{"formula": "4H-SiC with SiO₂ films on its polar faces", "case": "Si atom (bonded to 3 O at 1.64 Å and 1 Si at 2.41 Å; 1.4 Å from the defect's centre; 2.6 Å into the amorphous SiO2 from the interface at the Si face (0001) of 4H-SiC) at an O vacancy (charge +2; 2.7 Å into the amorphous SiO2 from the interface at the Si face (0001) of 4H-SiC) in a stack", "xc": "HSE06 ΔSCF", "remark": "atoms' shifts narrowly missed their lab check; one small model of the interface; the frozen core made Si's shifts 12% too large in test molecules; not converged with the cell's size", "ΔEB(Si 2p) relative to the same atom in the defect-free system [eV]": -0.20}